DFT results

compound & symmetry & system & method & remark & computed energy band gap [eV] \\
\hline
IrNi5Zn4 & P4/mmm & (101) surface, 10.4 Å film & r²SCAN & - & 0.00 \\
ZnIn2SnSb4 & I-42m & (100) surface, 9.6 Å film & HSE06 & - & 0.76 \\
Mg₄MnPd₅(110) surface & P4/mmm & 8.5 Å film & HSE06 & not the ground state & 0.00 \\
Li₃LaAs₂ & - & (10-10) film, about 11 Å thick & LDA & doubtful: the gap is so narrow that the bands may be crossed or inverted & 0.12 \\
Au₃In₂Sb(010) surface & Cmcm & 7.4 Å film & PBEsol & - & 0.00 \\
PdNiZnIn & F-43m & (110) surface, 4.3 Å film & HSE06 & - & 0.00 \\
La₄FeCo₃Sn₄N₄ & I4̄2m & - & HSE06 & doubtful & 0.00 \\
ordered Y₂NiAl₀.₅Ga₀.₅ & P4/mmm & - & PBEsol+DMFT & - & 0.00 \\
CaMgAuIn & - & (110) film, about 12 Å thick (on the ordered crystal's own axes) & HSE06 & - & 0.00 \\
ZnInAsSe(112̄0) surface & R3m & 12.5 Å film & HSE06 & - & 1.74 \\
BaCuAlSi2 & I-4m2 & (100) surface, 4.3 Å film & optB86b-vdW & - & 0.00 \\
Ti₄Mo₃(010) surface & Cm & 7.9 Å film & LDA & - & 0.00 \\
AuIn₃ & - & (100) film, about 10 Å thick, with Sn for the outermost In & HSE06 & - & 0.00 \\
Hf₂Zr₄CoIn₂ & Amm2 & - & r²SCAN & - & 0.00 \\
In2Ga3As2Sb3 & Imm2 & - & HSE06 & - & 0.31 \\
PtNi₂Cu₅(100) surface & I4/mmm & 7.2 Å film & PBEsol & - & 0.00 \\
zincblende BePo(110) surface & F4̄3m & 8.2 Å film & HISS+SOC & - & 1.84 \\
InSbSTe2 & Pm & sheet, 2 layers & HSEsol & - & 0.41 \\
Zr₂Ni₂Ag & P4/mbm & - & HSE03 & - & 0.00 \\
Sn₂NiF₆(101̄0) surface & P3̄ & 20.3 Å film & HSE03 & - & 4.14 \\
Sn3PtS7Te & R3m & - & r²SCAN & - & 0.60 \\
YAgO & P4/nmm & - & r²SCAN & - & 0.00 \\
Co₂Pd₂Ni₅ & - & (100) film, about 10 Å thick (on the ordered crystal's own axes), with Mn for the outermost Co & WC & - & 0.00 \\
In₂AlPSbAs & Pm & - & LDA (VWN) & - & 0.00 \\
In2Ga4Te3Se3 & Cm & sheet, 2 layers & r2SCAN+D3(BJ) & - & 1.52 \\
TaW₅Au₂ & P4̄m2 & - & HSE06 & - & 0.00 \\
MnCo4Ni4 & I4/mmm & (100) surface, 11.1 Å film & HSE06 & - & 0.00 \\
CaIrB & C2/m & - & LDA & - & 0.00 \\
LuInTe₂ & Cm & - & HSE06 & - & 0.52 \\
Sb₂H₈IBr & P4mm & - & r2SCAN+D3(BJ) & - & 3.34 \\
Pt₄Pd₅Zn₄ & - & (110) film, about 14 Å thick (on the ordered crystal's own axes) & HISS & - & 0.00 \\
TiF & R-3m & - & LDA & - & 0.00 \\